First-principles data

At the r²SCAN level, the point defect Sn_Ni in L12 Ni3In (site fraction 1/24) shows a D(E) averaged from about 0.4 eV below to about 0.4 eV above EF of 0.801 states/eV per atom, a spin polarization near EF of -31.40 % and a highest spin moment of any atom of 0.435 Bohr magnetons.
At the GGA-PBEsol level, AlVO4 (aluminium orthovanadate) in Cmcm shows a harmonic average of the effective mass of holes over crystal directions of 1.871 mₑ, a Voigt–Reuss–Hill shear modulus of 70.15 GPa, a VRH-averaged elastic modulus E of 174.6 GPa, a VRH Poisson's ratio of 0.244 and a polycrystalline longitudinal elastic wave velocity vl of 7.551 km s⁻¹.
At the HSE level, a neutral Rb-on-K antisite in Rb2KNbO4 in I-42m (32-atom cell) shows a computed largest spacing between adjacent energy levels near the Fermi level of 4.720 eV and a computed energy gap between occupied and unoccupied states of 4.720 eV.
At the r²SCAN level, Mg substituting for Li in LiZrPdAl in F-43m (1 in 8) shows an a-axis lattice constant of 6.366 Å, an avg. dopant–NN distance (8 neighbors) of 2.803 Å and a relative change in volume per atom of 1.278 %.
At the rVV10 level, the point defect V_Te^{0} (site 1 of 3) in ordered HfSe1.4Te0.6 in Cm (30 atoms per supercell) shows a D(E) averaged from about 0.4 eV below to about 0.4 eV above EF of 0.387 states/eV per atom.
At the SCAN level, Co4Al3Ga5 in P-43m shows a D(E) averaged from about 0.4 eV below to about 0.4 eV above EF of 0.593 states/eV per atom.
According to HSE, a neutral C vacancy (next to 3 Mo and 3 Ti) in Ti2Mo2C3 in R-3m (28-atom cell) has a D(E) averaged from about 0.4 eV below to about 0.4 eV above EF of 0.299 states/eV per atom.
At the r²SCAN level, Ag substituting for Al (site 2 of 3) in MnAl6 in Cmcm (1 in 24) shows a D(E) averaged from about 0.4 eV below to about 0.4 eV above EF of 0.372 states/eV per atom.
According to HSE, P substituting for Se in Pd3Se2 in R3 (1 in 14) has an energy of substitution of -0.15 eV.
According to SG4, Zn substituting for Al (site 1 of 3) in Mg5Al9 in R-3m (1 in 36) has a D(E) averaged from about 0.4 eV below to about 0.4 eV above EF of 0.415 states/eV per atom.
At the HSE level, the point defect Li_Ag (next to 8 Ag and 4 Au) in Au2Ag3 in I4/mmm (site fraction 1/15) shows an energy of substitution of -0.74 eV.
According to r²SCAN, the point defect V_Sb^{0} (site 1 of 2) in ordered AlP0.4Sb0.6 in Imm2 (30 atoms per supercell) has a mean outward displacement of first-shell atoms from the defect site of -0.225 Å and a max. displacement of host atoms of 0.648 Å.
According to HISS+SOC, the (11-20) surface of LiNbO2 in R3m (8.7 Å film) has a VBM depth below vacuum of 3.54 eV.
According to HSE, the point defect Ge_Al (next to 12 Sc) in Sc5Al3 in C2/m (site fraction 1/12) has a D(E) averaged from about 0.4 eV below to about 0.4 eV above EF of 0.662 states/eV per atom.
At the HSE level, the point defect Ge_As in K2NaInAs2 in C2/c (site fraction 1/8) shows a computed largest spacing between adjacent energy levels near the Fermi level of 0.753 eV, a computed energy gap between occupied and unoccupied states of 0.753 eV, a total spin moment per cell of 1 Bohr magnetons and a highest spin moment of any atom of 0.360 Bohr magnetons.
At the HSE level, the point defect V_Hf^{0} in HfNi3Ge2 in P63/mmc (pure-element reservoirs, 36-atom supercell) (remark: doubtful: it includes the strain energy of another functional's geometry) shows a defect formation enthalpy ΔHf of 3.36 eV.
At the HSE level, the point defect Nb_Rh in L12 TaRh3 (site fraction 1/24) shows a D(E) averaged from about 0.4 eV below to about 0.4 eV above EF of 0.412 states/eV per atom.
According to GGA-PBEsol, Sc4Ni5Zn in P4/mmm has a D(E) averaged from about 0.4 eV below to about 0.4 eV above EF of 0.626 states/eV per atom.
According to HSE, the (001) surface of PdHg in P213 (7.8 Å film) (remark: doubtful: it includes the strain energy of another functional's geometry) has a surface energy per unit area of 0.72 J m⁻².
At the WC level, Hf3ZrW2Si6C12 in P31m (remark: doubtful: it includes the strain energy of another functional's geometry) shows an E_f of 0.03 eV per atom.
At the r2SCAN+rVV10 level, the point defect V_Ni^{0} in IrNiCu2Al4 in Cmm2 (pure-element reservoirs, 32-atom supercell) shows a defect formation enthalpy ΔHf of 1.91 eV.
According to GGA-PBEsol, Tl2AlGaSe4 in I-42m has an E_f of -0.62 eV per atom.
At the r²SCAN level, the point defect V_F^{0} in Tl2TiFCl4 in P4/mmm (32 atoms per supercell) shows a mean outward displacement of first-shell atoms from the defect site of -0.220 Å and a max. displacement of host atoms of 0.220 Å.
According to LDA, the point defect Se_Br (4-fold site) in Na2FeBr4 in Cmmm (site fraction 1/16) has a computed energy gap between occupied and unoccupied states of 0.000 eV.